First-principles data

When BiLaRh<sub>2</sub> in No. 62 is calculated with r²SCAN, the number of 5d electrons per lanthanum atom in filled states is 2.2, the normalized first moment of the occupied La 5d projected density of states about E<sub>F</sub> is -2.62 eV, the number of 4f electrons per lanthanum atom in filled states is 0.2, the normalized first moment of the occupied La 4f projected density of states about E<sub>F</sub> is -1.81 eV, the number of 4d electrons per rhodium atom in filled states is 8.4 and the normalized first moment of the occupied Rh 4d projected density of states about E<sub>F</sub> is -2.18 eV.